Computed values

Calculations on ordered In0.25Al0.375Ga0.375P0.75Sb0.25 (space group No. 8) with r2SCAN (remark: doubtful: the gap is so narrow that the bands may be inverted) yield a conduction-band effective mass of 0.23 m₀.
With HSE06, we obtain for Li2ScSbS4 (space group P2/m) a conduction-band effective mass of 0.68 m₀.
Calculations on ordered TlOCl0.5Br0.5 (space group No. 25) with r²SCAN+D3(BJ) yield a conduction-band effective mass of 0.24 m₀.
Calculations on ordered TlO3Br0.5Cl0.5 (space group No. 160) with r2SCAN yield a conduction-band effective mass of 0.92 m₀.
With PBEsol, we obtain for K3Ag2AuAs2 (space group No. 12) a conduction-band effective mass of 0.22 m₀.
With r²SCAN+D3(BJ), we obtain for calcium aluminum silicon nitride (space group No. 4) a conduction-band effective mass of 1.11 m₀.
With rev-vdW-DF2, we obtain for ordered Al0.5Ga0.5Te0.25Se0.25S0.5 (space group No. 8) (remark: doubtful) a conduction-band effective mass of 0.39 m₀.
Calculations on a two-dimensional (2D) nanosheet of TiSnPtS6 (space group No. 146) (3 layers) with r²SCAN+D3(BJ) yield a conduction-band effective mass of 0.99 m₀.
Calculations on NbSe2Br2 (space group No. 12) with HSE06+D3 yield a conduction-band effective mass of 1.21 m₀.
With PBEsol, we obtain for Na2Li2SrP2 (space group R-3m) a conduction-band effective mass of 0.39 m₀.
Calculations on zinc germanium diphosphide (space group No. 5) with r2SCAN yield a conduction-band effective mass of 0.17 m₀.
Calculations on K4InBr5 (space group No. 87) with HISS yield a conduction-band effective mass of 0.51 m₀.
Calculations on barium platinate (space group No. 186) with TPSS (remark: doubtful) yield a conduction-band effective mass of 1.37 m₀.
With MS1, we obtain for LaTaN2O (space group No. 69) a conduction-band effective mass of 0.36 m₀.
Calculations on PbCdBr2I2 (space group C2/m) with LDA yield a conduction-band effective mass of 0.34 m₀.
With r2SCAN, we obtain for CuGeO3 (space group C2/m) (remark: not the ground state) a conduction-band effective mass of 1.92 m₀.
Calculations on Mg2HgSe3 (space group Cc) with r²SCAN+SOC yield a conduction-band effective mass of 0.18 m₀.
Calculations on K2PtI3Br (space group No. 38) with PBEsol yield a conduction-band effective mass of 0.55 m₀.
Calculations on K2TeBr4 (space group No. 139) with PBEsol yield a conduction-band effective mass of 0.54 m₀.
With WC, we obtain for ordered AgAlS0.5Se1.5 (space group No. 5) a conduction-band effective mass of 0.16 m₀.
With LDA, we obtain for ordered Na0.5Li0.5BeP (space group No. 164) a conduction-band effective mass of 0.39 m₀.
With r²SCAN+D3(BJ), we obtain for Li2SeI6 (space group No. 148) a conduction-band effective mass of 0.88 m₀.
Calculations on ordered Cs0.5Rb1.5CdSnTe4 (space group No. 16) with r2SCAN yield a conduction-band effective mass of 0.38 m₀.
With PBEsol, we obtain for In3GaScAlP6 (space group C2) a conduction-band effective mass of 0.40 m₀.
Calculations on a two-dimensional (2D) nanosheet of ordered GaTe0.5S0.5 (space group No. 164) (4 layers) with HSE06+D3 yield a conduction-band effective mass of 0.19 m₀.
Calculations on zirconium(IV) oxide (space group No. 60) with TASK yield a conduction-band effective mass of 1.60 m₀.
With mTASK, we obtain for NbS2H (space group No. 160) a conduction-band effective mass of 0.75 m₀.
With HSE06+D3(BJ), we obtain for a two-dimensional (2D) nanosheet of Zr3S2Se4 (space group No. 12) (1 layer) (remark: doubtful) a conduction-band effective mass of 0.44 m₀.
Calculations on MgNiO3 (space group R-3) with r2SCAN (remark: doubtful) yield a conduction-band effective mass of 4.27 m₀.
Calculations on ordered Ga0.4Al0.6As0.6Sb0.4 (space group No. 44) with r2SCAN yield a conduction-band effective mass of 0.13 m₀.
With HSEsol, we obtain for ordered LiIn0.5Ga0.5S2 (space group No. 82) a conduction-band effective mass of 0.32 m₀.
With PBEsol, we obtain for Rb4RhO4 (space group No. 12) (remark: doubtful) a conduction-band effective mass of 3.79 m₀.